Q: What does DFT-PBEsol give for Mn substituting for Au in BaLaAuTe3 [Cmcm] (1 in 6) (remark: doubtful: the moment doesn't fit the electron count, so bands are partly filled on this k-mesh)?
A: The net spin moment of the cell is 4.669 μB and the largest spin moment on one atom is 3.913 μB.

Q: What does DFT-HSE06 give for Cd2SSe [Pmm2]?
A: The calculated widest gap near the Fermi level is 1.697 eV and the calculated gap between filled and empty levels is 1.697 eV.